Computed values

Calculations on Ba-site Y in Ba(NO₃)Cl [Pnma] (reservoirs: phases into which the host would decompose) with r²SCAN with HSE06 band edges (remark: further charges may be stable) yield a formation energy with the Fermi level at midgap of 3.09 eV.
With r²SCAN+rVV10, we obtain for Rb3NaAu2As2 [Pm] a main component V_zz of the EFG tensor at Au of -51.0 ×10²¹ V/m² and a gold electric field gradient (EFG) asymmetry parameter of 0.19.
With r2SCAN, we obtain for AlAsO₄ [I4̄] (temperature: 300 K) a thermal-conductivity-weighted median phonon group velocity of 3.6 km s⁻¹.
With r2SCAN, we obtain for SrRh2H7 [Cmmm] a luminous transmittance of a 10 nm thick film of 45 %.
With r2SCAN, we obtain for the 189Os Mössbauer spectrum of NaMg4Os2H13 [P63/mmc] a signed quadrupole coupling constant (QCC) of Os of 1.19 mm/s, a main component V_zz of the EFG tensor at Os of 1.67 ×10²¹ V/m² and an osmium electric field gradient (EFG) asymmetry parameter of 0.00.
With r2SCAN, we obtain for 4H-SiC covered by Sr₀.₉Ta₀.₁O₁.₁₅ (remark: a learned potential made the glass) a density of the dielectric of 4.654 g cm⁻³ and a gate dielectric optical permittivity ε_opt of 3.322.
With r²SCAN+rVV10 shifted to the HSE06 gap, we obtain for KI₂ [I4/mmm] a real part of the complex refractive index at 589 nm of 3.80.
Calculations on the orthorhombic YF₃(101)/tetragonal TlInSe₂(100) interface with r²SCAN+rVV10 with HSE06 band edges (remark: this method missed its lab check) yield a CBO (film − the substrate) of 3.75 eV.